Computed values

Within r2SCAN+rVV10, the etch step CH2F2(g) → CH2F (on 1 N) + F (on 1 Si) (CH2F2 breaking its C-F bond) on bare β-Si3N4(0001) (1.50 nm² cell) (remark: not checked against measurements; the surface is metastable, as it has a lower form) is found to have an adsorption energy before reaction (negative if bound) of -1.14 eV and a reaction energy (from the separated reactants to the product) of -3.44 eV.
The etch step HF(g) → F (on 3 Rh) + H (on 3 Rh) (HF breaking its H-F bond) on bare Rh(111) (0.99 nm² cell) was studied in r2SCAN+rVV10 (remark: not checked against measurements; r2SCAN+rVV10's magnetism here may be an artefact), where its adsorption energy before reaction (negative if bound) equals -0.28 eV and its reaction energy (from the separated reactants to the product) equals -0.63 eV.
The reaction Si2H6(g) + H* → SiH3* + SiH4(g) (exchange with a surface group; the molecule's Si atom gives one of its own H atoms to the leaving group, and takes the surface's) at a surface Ge atom next to Si on H-terminated Si(001)-(2×1) (lateral cell area of 2.36 nm²) was studied in r2SCAN+rVV10 (remark: not checked against measurements), where its adsorption energy before reaction (negative if bound) equals -0.34 eV, its reaction energy (from the separated reactants to the separated products) equals -0.41 eV, its reaction energy (from the separated reactants to the adsorbed products, before desorption) equals -0.58 eV and its desorption energy of the gaseous product equals 0.16 eV.
Within r2SCAN+rVV10, the etch step (*Si)GeHF2 + HF(g) → *SiH + GeHF3(g) (HF breaking the last Ge-Si back bond) on H-covered Si(111) with one adatom bound to each topmost Si (1.15 nm² slab model) (remark: not checked against measurements) is found to have an adsorption energy before reaction (negative if bound) of -0.37 eV, a reaction energy (from the separated reactants to the separated products) of -0.07 eV, a reaction energy (from the separated reactants to the adsorbed products, before desorption) of -0.25 eV and a desorption energy of the gaseous product of 0.18 eV.
Within HSE06-D3(BJ)//r2SCAN+rVV10, the etch step (*C)3SiH + HCl(g) → (*C)2SiHCl + *CH (HCl breaking the Si-C back bond) on H/4H-SiC(0001) at a coverage of one H on every surface Si site (0.98 nm² slab model) (remark: not checked against measurements; on the hexagonally stacked one of this polytype's two terraces) is found to have an adsorption energy before reaction (negative if bound) of -0.16 eV and a reaction energy (from the separated reactants to the product) of 1.00 eV.
The etch step (*Ge)3GeF + H2O(g) → (*Ge)2GeF(OH) + *GeH (H2O breaking the Ge-Ge back bond) on H-covered Ge(111) with one adatom bound to each topmost Ge (1.25 nm² slab model) was studied in HSE06-D3(BJ)//r2SCAN+rVV10 with a ωB97M-V cluster correction (remark: not checked against measurements), where its adsorption energy before reaction (negative if bound) equals -0.30 eV and its reaction energy (from the separated reactants to the product) equals 0.59 eV.
Within ωB97M-V//r2SCAN+rVV10, the reaction O-SiH2I* + H2O → O-SiH2(OH)* + HI (co-reactant's ligand exchange; following O-H* + SiH2I2 → O-SiH2I* + HI; the grafted Si is bonded to one O of the surface) on α-cristobalite SiO<sub>2</sub>(101) with 4.9 single Si-OH groups per nm² (lateral cell area of 1.63 nm²) (remark: not checked against measurements) is found to have an adsorption energy before reaction (negative if bound) of -0.68 eV, a reaction energy (from the separated reactants to the separated products) of -0.45 eV, a reaction energy (from the separated reactants to the adsorbed products, before desorption) of -0.72 eV and a desorption energy of the gaseous product of 0.27 eV.
Within RPBE//r2SCAN+rVV10, the reaction Si2H6(g) → SiH3* + SiH3* (dissociative adsorption) at the two atoms of one dimer (bare Si and bare Si) on otherwise H-covered Si0.75Ge0.25(001)-2×1, strained to the lattice of Si (−1.0%) (2.36 nm² cell) (remark: not checked against measurements; one random arrangement of the alloy) is found to have an adsorption energy before reaction (negative if bound) of 0.16 eV and a reaction energy (from the separated reactants to the product) of -1.85 eV.
The reaction Hf(NMe2)4 → Hf(NMe2)3* + NMe2* (dissociative adsorption) on bare wurtzite ZnO(10-10) (1.34 nm² cell) was studied in RPBE//r2SCAN+rVV10 (remark: not checked against measurements), where its adsorption energy before reaction (negative if bound) equals -0.39 eV and its reaction energy (from the separated reactants to the product) equals -0.64 eV.
Within RPBE//r2SCAN+rVV10, the ligand transfer F* + In(CH3)3 → CH3* + InF(CH3)2, which hands CH3 to a top La atom (originally bonded to 9 F) on LaF3(0001) (1.33 nm² cell) (remark: not checked against measurements) is found to have an adsorption energy before reaction (negative if bound) of 0.19 eV and a reaction energy (from the separated reactants to the separated products) of 1.74 eV.
Within r2SCAN+rVV10, the reaction H2(g) + CH3* → H* + CH4(g) (exchange with a surface group; the molecule's H atom bonds to the surface group's C atom, and the rest of the molecule stays on the surface) at a surface Ga atom at the trench's edge on otherwise clean GaAs(001)-β2(2×4) (a neighbouring As bears H, 2.55 nm² cell) (remark: not checked against measurements) is found to have an adsorption energy before reaction (negative if bound) of -0.09 eV, a reaction energy (from the separated reactants to the separated products) of -0.27 eV, a reaction energy (from the separated reactants to the adsorbed products, before desorption) of -0.49 eV and a desorption energy of the gaseous product of 0.22 eV.
Within rev-vdW-DF2//r2SCAN+rVV10, the ligand transfer O* + SO2Cl2 → O-SO2Cl* + Cl*, which hands Cl to a top Hf atom (originally bonded to 6 O) on bare monoclinic HfO2(-111) (1.31 nm² cell) (remark: not checked against measurements) is found to have an adsorption energy before reaction (negative if bound) of -0.67 eV.